First-principles data

| formula | symmetry | method | result |
|---|---|---|---|
| MnGeO4 | Pmmm, orthorhombic | r²SCAN | density 5.73 g/cm³; energy above competing phases 3 meV/atom; cohesive energy 4.99 eV/atom |
| HfFe4As4 | P-3m1 | r2SCAN+rVV10 | density 7.93 g/cm³; cohesive energy 4.56 eV/atom; states at Fermi level 0.425 per eV per atom |